{"formula": "interstitial H near the interface of amorphous Al2O3 on amorphous InGaZn4O7", "case": "1.2 Å into the amorphous InGaZn4O7 from interface 1, bonded to 1 O at charge +1, bonded to 1 In at charge -1, Fermi level at the VBM of amorphous InGaZn4O7, against H2 molecules", "xc": "HISS", "remark": "one site in one model; not checked against measurements", "E_form(q = 0) [eV]": 2.48, "E_form(q = -1) [eV]": 4.72}
{"formula": "a-In2O3:F_i", "case": "mean over 4 sites with 3 In around the defect's anion, Fermi level at the conduction band minimum, against ½F2", "xc": "hybrid DFT (HSE06)", "remark": "a learned potential made the glass; not checked against measurements", "E_form, charge state -1 [eV]": -2.95}
{"formula": "an interstitial N2 molecule in amorphous In-Zn oxide (In:Zn = 1:5)", "case": "mean over sites beside voids, Fermi level at the conduction band minimum, against N2 gas", "xc": "HSE06 (relaxed in HSE06)", "remark": "a learned potential made the glass; not checked against measurements; without dispersion", "E_form, charge state 0 [eV]": 1.92}
{"formula": "F on O's site in amorphous In-Ga-Zn oxide (In:Ga:Zn = 4:1:1)", "case": "at an O site originally bonded to In at 2.13 Å, In at 2.18 Å, In at 2.26 Å, In at 2.32 Å, Fermi level at the conduction band minimum, against ½F2 and ½O2", "xc": "DFT (r2SCAN)", "remark": "a learned potential made the glass; not checked against measurements; one site in one model; may include the glass's own relaxation", "E_form, charge state +1 [eV]": -1.29}
{"formula": "Rh(PF3) adsorbed on RhAl(110) exposing both Al and Rh atoms", "xc": "rev-vdW-DF2", "remark": "this method missed its lab check", "formation energy (reference phases: Rh(s), HF(g), PH3(g), H2(g)) [eV]": -2.15}
{"formula": "Al(CH3)3Br* on Mo(321)", "xc": "r2SCAN+rVV10//rev-vdW-DF2", "remark": "the same calculation in rev-vdW-DF2 missed its lab check; some starts fell apart, so it may be short-lived", "formation energy (reference phases: Al(s), HBr(g), CH4(g), H2(g)) [eV]": -1.82}
{"formula": "surface-bound SiCl2N(CH3)2 on silicon-terminated Mo3Si(110)", "xc": "optB88-vdW//rev-vdW-DF2", "remark": "the same calculation in rev-vdW-DF2 missed its lab check", "formation energy with respect to gaseous CH4, NH3, SiH4, HCl and H2 [eV]": -2.05}
{"formula": "atomic C adsorbed on Co(0001)", "xc": "r2SCAN+rVV10//rev-vdW-DF2", "remark": "the same calculation in rev-vdW-DF2 missed its lab check", "formation energy (reference species: CH4(g), H2(g)) [eV]": 2.51}